Calculated properties

Pd₃Nb₂O₈ in P1̄, at the lattice parameters of Cu₃Nb₂O₈ by r2SCAN meta-GGA (remark: doubtful: two programs disagree under PBEsol) => density of states within about 0.4 eV of the Fermi level 0.229 states/eV per atom
ordered Ge₀.₁₂₅Si₀.₈₇₅ in I4̄2m, (001) biaxial strain, ε = +1% by r2SCAN meta-GGA => calculated smallest direct gap 0.738 eV